DFT results

At the the RPA on the spins' coupling (on r2SCAN+U's orbitals) level, clinopyroxene CaMnSi2O6 shows an E_AFM − E_FM (RPA) of -10 meV per magnetic atom. According to the RPA on the spins' coupling (on r2SCAN+U's orbitals), Pb2V3O9 (space group Cc) (remark: too small to rank the orders) has an E_AFM − E_FM (RPA) of -1 meV per magnetic atom. At the the RPA on the spins' coupling (on r2SCAN+U's orbitals) level, nickel vanadium oxide (Ni2V4O9) (space group Cc, No. 9) shows an E_AFM − E_FM (RPA) of -41 meV per magnetic atom. At the the RPA on the spins' coupling (on r2SCAN+U's orbitals) level, MgCrV(PO4)2F2 (space group P-1, No. 2) (remark: too small to rank the orders) shows an E_AFM − E_FM (RPA) of -1 meV per magnetic atom. At the the RPA on the spins' coupling (on r2SCAN+U's orbitals) level, sodium vanadium oxide (NaV2O4) (space group C2/c, No. 15) (remark: too small to rank the orders) shows an E_AFM − E_FM (RPA) of 0.0 meV per magnetic atom. According to the RPA on the spins' coupling (on r2SCAN+U's orbitals), barium chromium oxide (BaCr2O4) (space group Pmmn, No. 59) has an E_AFM − E_FM (RPA) of -24 meV per magnetic atom. At the the RPA on the spins' coupling (on r2SCAN+U's orbitals) level, sodium manganese dioxide (space group Pmmn, No. 59) shows an E_AFM − E_FM (RPA) of -73 meV per magnetic atom. At the the RPA on the spins' coupling (on r2SCAN+U's orbitals) level, zirconium vanadium oxide (ZrVO4) (space group P2/c, No. 13) (remark: too small to rank the orders) shows an E_AFM − E_FM (RPA) of -2 meV per magnetic atom. At the the RPA on the spins' coupling (on r2SCAN+U's orbitals) level, Cr3SeI4Cl3 (space group P3m1, No. 156) (remark: too small to rank the orders) shows an E_AFM − E_FM (RPA) of 0.0 meV per magnetic atom. At the the RPA on the spins' coupling (on r2SCAN+U's orbitals) level, lutetium tungsten oxide (LuWO4) (space group P2/c, No. 13) shows an E_AFM − E_FM (RPA) of -6 meV per magnetic atom. According to the RPA on the spins' coupling (on r2SCAN+U's orbitals), Mn3Al2Ge3O12 garnet (remark: too small to rank the orders) has an E_AFM − E_FM (RPA) of -3 meV per magnetic atom. According to the RPA on the spins' coupling (on r2SCAN+U's orbitals), bismuth cobaltite (space group Pnma, No. 62) has an E_AFM − E_FM (RPA) of -197 meV per magnetic atom. At the the RPA on the spins' coupling (on r2SCAN+U's orbitals) level, NbV3O8 (space group Cm) shows an E_AFM − E_FM (RPA) of -8 meV per magnetic atom. At the the RPA on the spins' coupling (on r2SCAN+U's orbitals) level, fresnoite-type Cs2V3O8 (remark: too small to rank the orders) shows an E_AFM − E_FM (RPA) of 0.0 meV per magnetic atom. According to the RPA on the spins' coupling (on r2SCAN+U's orbitals), B1 manganese(II) oxide has an E_AFM − E_FM (RPA) of -69 meV per magnetic atom. At the the RPA on the spins' coupling (on r2SCAN+U's orbitals) level, silver cobalt fluoride (AgCoF5) (space group C2/c, No. 15) shows an E_AFM − E_FM (RPA) of -89 meV per magnetic atom.